First-principles data

- Hf₂ZrSe₃S₃, 2D sheet: DFT (r2SCAN) mean in-plane stiffness (2D Young's modulus) 76.38 N/m
- orthorhombic ordered Hf₀.₇₅Ti₀.₂₅Si₀.₅Ge₀.₅ [Fmmm]: DFT (PBEsol) mass per unit volume 9.594 g/cm^3, average nearest-neighbor distance ⟨dNN⟩ 2.691 Å, a-axis length 7.593 Å, b 7.632 Å, unit-cell parameter c 9.375 Å, average bond length from Ti to its 12 closest atoms 2.910 Å
- Al3Sn [I4/mmm], (100) surface, 4.3 Å film: DFT (PBEsol) density of states within about 0.2 eV of the Fermi energy 0.431 states/eV per atom
- hcp Li [P63/mmc], (0001) surface, 5.0 Å film: DFT (LDA) (remark: doubtful: it includes the strain energy of another functional's geometry) surface energy per unit area 0.55 J/m^2
- monoclinic Si₂CO₆ [C2], substitutional Al on the C site, 1 in 4: DFT (LDA) largest atomic spin magnetic moment 0.086 μB
- monoclinic NbWGe₂Si₂(100) surface [C2/m], 8.1 Å film: DFT (PBEsol) surface energy per unit area 1.93 J/m^2
- monoclinic Cd₃Zn₃Se₃Te₂S [Cm]: PET-OMat-S (machine-learned potential) G_Hill 19.48 GPa, VRH-averaged elastic modulus E 51.22 GPa, highest Gamma-point phonon wavenumber of the calculated cell 252.2 cm^-1, E_mix (ref. CdZnSeTe and CdZnSeS, both R3m) -2.468 meV per atom
- monoclinic ordered Hf₀.₂₅Zr₀.₂₅Ti₀.₅O₂ [P2], neutral Zr-on-Ti antisite (site 2 of 2), 24-atom cell: DFT (r2SCAN) mean radial shift ⟨Δr⟩ of the defect's first neighbours (negative if inward) 0.094 Å, maximum host-atom displacement 0.152 Å